Calculated properties

Calculations on the reaction cyclo[CH(SiH2)CHCHCHCH]* → cyclo[CH(SiH)CHCHCHCH]* + H* on Si-terminated tetragonal MoSi2(112) with harmonic transition-state theory on optB88-vdW//rev-vdW-DF2 (remark: the same calculation in rev-vdW-DF2 missed its lab check on barriers; the surface itself rearranges; the saddle has no imaginary mode on a rigid slab) yield a log10 of the forward rate constant in s⁻¹ at 200 °C of 7.7, a log10 of the forward rate constant in s⁻¹ at 300 °C of 8.7, a log10 of the forward rate constant in s⁻¹ at 400 °C of 9.5 and a log10 kb (s⁻¹ per site, unit coverages) at 300 °C of 7.5.

With harmonic transition-state theory on rev-vdW-DF2, we obtain for the decomposition of N2H4* into NH2NH* and H* over Ir(111) with MeCp preadsorbed at 1.9 × 10¹⁴ cm⁻² (1.61 nm² of surface per periodic cell) (remark: this method missed its lab check on clean surfaces' barriers) a log10 of the forward rate constant in s⁻¹ at 200 °C of 6.0, a log10 of the forward rate constant in s⁻¹ at 300 °C of 7.0, a log10 of the forward rate constant in s⁻¹ at 400 °C of 7.7 and a log10 kb (s⁻¹ per site, unit coverages) at 300 °C of 5.3.

With harmonic transition-state theory on rev-vdW-DF2, we obtain for the elementary step CH2C(O)CC(C)O* + * → CH2C(C)O* + CCO* on Mo(110) (remark: this method missed its lab check on barriers) a log10 of the forward rate constant in s⁻¹ at 200 °C of 7.0, a log10 of the forward rate constant in s⁻¹ at 300 °C of 8.2, a log10 of the forward rate constant in s⁻¹ at 400 °C of 9.1 and a log10 kb (s⁻¹ per site, unit coverages) at 300 °C of 3.8.

With harmonic transition-state theory on optB88-vdW//rev-vdW-DF2, we obtain for the reaction Ru(C2H5)Cp(CO)* → Ru(C2H5)(Cp)* + CO* on Ru(0001) (remark: the same calculation in rev-vdW-DF2 missed its lab check on barriers) a log10 of the forward rate constant in s⁻¹ at 200 °C of 12.3, a log10 of the forward rate constant in s⁻¹ at 300 °C of 12.6, a log10 of the forward rate constant in s⁻¹ at 400 °C of 12.7 and a log10 kb (s⁻¹ per site, unit coverages) at 300 °C of 9.3.

Calculations on *AlH(CH3O) → *AlH + *CH3O on the Al-terminated (110) facet of Al3Ta with harmonic transition-state theory on RPBE//rev-vdW-DF2 (remark: the saddle has no imaginary mode on a rigid slab) yield a log10 of the forward rate constant in s⁻¹ at 200 °C of 6.4, a log10 of the forward rate constant in s⁻¹ at 300 °C of 7.5, a log10 of the forward rate constant in s⁻¹ at 400 °C of 8.2 and a log10 kb (s⁻¹ per site, unit coverages) at 300 °C of 12.8.

With harmonic transition-state theory on r2SCAN+rVV10//rev-vdW-DF2, we obtain for the elementary step Al(C2H5)2* + ScI3* → Al(C2H5)2I* + ScI2* on Al/Sc-terminated Al3Sc(111) (remark: the same calculation in rev-vdW-DF2 missed its lab check on barriers; a lower path, on which other bonds change too, may exist) a 200 °C forward rate constant per site at unit coverages, log10(k/s⁻¹) of -1.3, a 300 °C forward rate constant per site at unit coverages, log10(k/s⁻¹) of 1.1 and a 400 °C forward rate constant per site at unit coverages, log10(k/s⁻¹) of 2.7.

With harmonic transition-state theory on r2SCAN+rVV10//rev-vdW-DF2, we obtain for the fragmentation of surface-bound MoO(HCl)(NH)Cl3 into surface-bound MoO(NH)Cl3 and HCl on the (001) face of beta-Mo2N terminated by molybdenum and nitrogen (remark: the same calculation in rev-vdW-DF2 missed its lab check on barriers; may include the slab's own magnetism; no saddle, as the path falls straight to the products) a log10 of the forward rate constant in s⁻¹ at 200 °C of 10.9, a log10 of the forward rate constant in s⁻¹ at 300 °C of 11.3 and a log10 of the forward rate constant in s⁻¹ at 400 °C of 11.5.

Calculations on the reaction Rh(cod)(Cp)* + O* → Rh(cyclo[CCHCHCHCH])(cod)* + OH* on Rh(111) (cod: 1,5-cyclooctadiene) with harmonic transition-state theory on RPBE//rev-vdW-DF2 yield a 200 °C forward rate constant per site at unit coverages, log10(k/s⁻¹) of 1.5, a 300 °C forward rate constant per site at unit coverages, log10(k/s⁻¹) of 3.5, a 400 °C forward rate constant per site at unit coverages, log10(k/s⁻¹) of 5.0 and a log10 kb (s⁻¹ per site, unit coverages) at 300 °C of -3.2.

Calculations on SiF4* → SiF3* + F* on C49 TiSi2(021) (Si-terminated, a < c < b setting) with harmonic transition-state theory on RPBE//rev-vdW-DF2 (remark: DFT didn't follow the whole path) yield a log10 of the forward rate constant in s⁻¹ at 200 °C of 2.9, a log10 of the forward rate constant in s⁻¹ at 300 °C of 4.4, a log10 of the forward rate constant in s⁻¹ at 400 °C of 5.4, a log10 kb (s⁻¹ per site, unit coverages) at 300 °C of 4.2 and a log10 of the reactive sticking coefficient at 300 °C of -11.3.

Calculations on the elementary step CH3OH* + F* → CH3O* + HF* on W(110) with harmonic transition-state theory on r2SCAN+rVV10//rev-vdW-DF2 (remark: the same calculation in rev-vdW-DF2 missed its lab check on barriers; a lower minimum lies just before the saddle) yield a 200 °C forward rate constant per site at unit coverages, log10(k/s⁻¹) of 8.5, a 300 °C forward rate constant per site at unit coverages, log10(k/s⁻¹) of 9.3 and a 400 °C forward rate constant per site at unit coverages, log10(k/s⁻¹) of 9.9.

Calculations on the decomposition HCN* → CN* + H* over MnP-structured RhSi (011), Si termination, axes b < a < c with harmonic transition-state theory on rev-vdW-DF2 (remark: this method missed its lab check on barriers) yield a log10 of the forward rate constant in s⁻¹ at 200 °C of 4.3, a log10 of the forward rate constant in s⁻¹ at 300 °C of 5.9, a log10 of the forward rate constant in s⁻¹ at 400 °C of 7.0, a log10 kb (s⁻¹ per site, unit coverages) at 300 °C of 4.3 and a log10 of the reactive sticking coefficient at 300 °C of -2.1.

With harmonic transition-state theory on RPBE//rev-vdW-DF2, we obtain for *HCOO → *HCO + *O over Co(0001) a log10 of the forward rate constant in s⁻¹ at 200 °C of 0.7, a log10 of the forward rate constant in s⁻¹ at 300 °C of 2.7, a log10 of the forward rate constant in s⁻¹ at 400 °C of 4.2 and a log10 kb (s⁻¹ per site, unit coverages) at 300 °C of 7.2.

With harmonic transition-state theory on optB88-vdW//rev-vdW-DF2, we obtain for the reaction PtCl2* + H* → PtCl* + HCl* on Si-terminated PtSi(011) (axes b < a < c) (remark: the same calculation in rev-vdW-DF2 missed its lab check on barriers; the saddle is only one stage's, and another may be higher; DFT didn't follow the whole path) a 200 °C forward rate constant per site at unit coverages, log10(k/s⁻¹) of -2.4, a 300 °C forward rate constant per site at unit coverages, log10(k/s⁻¹) of 0.4, a 400 °C forward rate constant per site at unit coverages, log10(k/s⁻¹) of 2.4 and a log10 kb (s⁻¹ per site, unit coverages) at 300 °C of 10.5.